{"compound": "Cr3Si-type AlNb3", "system": "(211) face", "method": "r2SCAN", "E_vac − E_F [eV]": 3.9}